First-principles data

r2SCAN run on monoclinic Ca3MgZn3 (space group P21/m, #11) finished: n(Zn 3d) per atom summed over filled states = 10, Zn 3d-band center vs. EF (occupied states) = -7.39 eV